compound; symmetry; functional; width of the clear window above the lowest plasmon [eV]; width of the hyperbolic range of photon energy [eV]; chroma C*; lightness L*; redness a*; yellowness b*
LuRh3; #221; r2SCAN+rVV10; 0.00; 0.00; 3; 89; -1; 3
Li4MgGa; P6/mmm; r2SCAN; 0.00; 0.00; 11; 85; 0.00; 11
Cs2SbBr6; Fm-3m; r2SCAN+rVV10; 1.26; 0.00; 7; 40; 3; -7
Li6AlSn; #123; r2SCAN; 0.05; 0.00; 49; 69; 47; 11
Li2BaBi2; #139; r2SCAN+rVV10; 0.00; 1.25; 26; 53; 15; -20
Sc3IrC4; Immm; r2SCAN; 0.00; 0.49; 3; 70; -3; -2
Li4H3; P4/mmm; r2SCAN; 0.01; 0.00; 5; 43; -2; -5
LiI3; P-62c; r2SCAN+D4; 1.38; 4.21; 0.00; 68; 0.00; 0.00
Sr3SnN; Pm-3m; r2SCAN; 0.00; 0.00; 14; 50; -6; -13
NiAs-type ScTe; P63/mmc; r2SCAN; 0.00; 0.00; 7; 53; 4; -6
PbZrBr2; #164; r2SCAN+rVV10; 0.00; 0.94; 8; 75; -7; -4
RbScI3; P63/mmc; r2SCAN+rVV10; 2.63; 0.64; 6; 38; -1; -6